Computed values

* barium strontium zirconium oxide BaSrZr$_2$O$_6$ in P4/mmm, tetragonal, +3.6% biaxial strain in the (001) plane, other dimensions held: PBEsol ΔE vs. the undeformed cell 41.40 meV atom⁻¹, average in-plane normal stress (+ tensile, − compressive) 11.98 GPa
* yttrium scandium indium nitride YScIn$_2$N$_4$ in Cm, monoclinic, +1% biaxial strain in the (100) plane: PET-MAD-S 1.6 (machine-learned potential) ΔE vs. the undeformed cell 3.082 meV atom⁻¹, average in-plane normal stress (+ tensile, − compressive) 3.792 GPa
* titanium niobium nitride TiNbN$_2$ in P4/mmm, tetragonal, -1.6% uniaxial strain along [001]: SCAN ΔE vs. the undeformed cell 4.663 meV atom⁻¹, uniaxial normal stress (compression negative) -10.40 GPa
* TaSnS$_2$Se$_2$ in P3m1, trigonal, -1.6% biaxial strain in the (0001) plane: optB88-vdW (remark: doubtful) ΔE vs. the undeformed cell 5.590 meV atom⁻¹
* rhombohedral germanium monoselenide in R3m, rhombohedral, +2% biaxial strain in the (0001) plane: PET-MAD-S 1.6 (machine-learned potential) (remark: doubtful: it relaxed to a cell whose proportions differ from the given one's by over 8%) ΔE vs. the undeformed cell 4.089 meV atom⁻¹, average in-plane normal stress (+ tensile, − compressive) 1.328 GPa
* Fe$_3$Co$_2$ intermetallic in C2/m, monoclinic, -1% biaxial strain in the (010) plane: EAM (force field) ΔE vs. the undeformed cell 1.042 meV atom⁻¹, average in-plane normal stress (+ tensile, − compressive) -1.434 GPa
* Ge2SeTe in Cm, +0.75% uniaxial strain along [010]: PBEsol ΔE vs. the undeformed cell 0.291 meV atom⁻¹, uniaxial normal stress (compression negative) 0.607 GPa
* ScGaAl2N4 in P3m1, -0.75% biaxial strain in the (0001) plane: PET-MAD-S 1.6 (machine-learned potential) ΔE vs. the undeformed cell 1.545 meV atom⁻¹, average in-plane normal stress (+ tensile, − compressive) -2.878 GPa
* PdPtSe$_2$S$_2$, two-dimensional structure, +1.5% uniaxial strain along a shortest lattice vector: PBEsol ΔE vs. the undeformed cell 1.788 meV atom⁻¹, uniaxial stress (tension positive) 0.791 N/m
* Sn$_3$Ge$_3$Si$_4$ in Imm2, orthorhombic, +0.75% uniaxial strain along [010]: LDA ΔE vs. the undeformed cell 0.472 meV atom⁻¹, uniaxial normal stress (compression negative) 0.796 GPa
* HgZn$_3$S$_3$Te in Cm, monoclinic, +1.5% uniaxial strain along [001]: PBEsol ΔE vs. the undeformed cell 0.906 meV atom⁻¹, uniaxial normal stress (compression negative) 0.864 GPa
* In$_5$PAs$_4$ in I-4, tetragonal, -2% biaxial strain in the (001) plane: GFN1-xTB (tight binding) ΔE vs. the undeformed cell 3.545 meV atom⁻¹, average in-plane normal stress (+ tensile, − compressive) -1.052 GPa
* CSi$_3$ in P3m1, trigonal, +5.4% shear strain between [0001] and [1-100]: Tersoff (force field) ΔE vs. the undeformed cell 8.927 meV atom⁻¹, shear stress component 3.680 GPa
* Nb$_4$AsP$_3$ in C2, monoclinic, +3% shear strain between [001] and [010]: LDA ΔE vs. the undeformed cell 4.922 meV atom⁻¹, shear stress component 3.390 GPa
* cubic strontium stannate, -2% uniaxial strain along [001]: rev-vdW-DF2 ΔE vs. the undeformed cell 4.439 meV atom⁻¹, uniaxial normal stress (compression negative) -5.208 GPa
* cadmium zinc oxide CdZnO$_2$ in P3m1, trigonal, -2.25% biaxial strain in the (0001) plane: PET-OMAD-S+D3(BJ) (machine-learned potential) ΔE vs. the undeformed cell 6.807 meV atom⁻¹, average in-plane normal stress (+ tensile, − compressive) -3.606 GPa
* Al$_2$PAs in R3m, rhombohedral, -3.6% biaxial strain in the (11-20) plane: r2SCAN ΔE vs. the undeformed cell 31.46 meV atom⁻¹, average in-plane normal stress (+ tensile, − compressive) -6.534 GPa
* SbPO$_5$ in C2/c, monoclinic, +2.4% shear strain between [010] and [100]: PET-OMAD-S (machine-learned potential) ΔE vs. the undeformed cell 1.080 meV atom⁻¹, shear stress component 1.126 GPa
* barium zirconium titanium oxide Ba$_2$ZrTiO$_6$ in P4/mmm, tetragonal, +1% uniaxial strain along [001]: rigid-ion Morse (force field) ΔE vs. the undeformed cell 1.039 meV atom⁻¹, uniaxial normal stress (compression negative) 2.384 GPa
* silver copper gallium selenide AgCuGa$_2$Se$_4$ in I-4, tetragonal, -1% biaxial strain in the (001) plane: PBEsol ΔE vs. the undeformed cell 1.002 meV atom⁻¹, average in-plane normal stress (+ tensile, − compressive) -0.691 GPa
* molybdenum thallium telluride Mo$_3$TlTe$_3$ in P6$_3$/m, hexagonal, -1.5% uniaxial strain along [11-20]: PBEsol ΔE vs. the undeformed cell 0.787 meV atom⁻¹, uniaxial normal stress (compression negative) -0.619 GPa
* zinc metasilicate in C2/m, monoclinic, +3% uniaxial strain along [010], other dimensions held: LDA ΔE vs. the undeformed cell 9.430 meV atom⁻¹, uniaxial normal stress (compression negative) 10.62 GPa
* chromium ruthenium iridium nitride Cr$_6$RuIrN$_2$ in P4/mmm, tetragonal, +2% biaxial strain in the (001) plane: MACE-MPA-0 (machine-learned potential) ΔE vs. the undeformed cell 11.62 meV atom⁻¹, average in-plane normal stress (+ tensile, − compressive) 7.946 GPa
* Sn$_2$GeTe$_3$ in P-3m1, trigonal, +1.2% shear strain between [1-100] and [0001]: PBEsol ΔE vs. the undeformed cell 0.735 meV atom⁻¹, shear stress component 0.682 GPa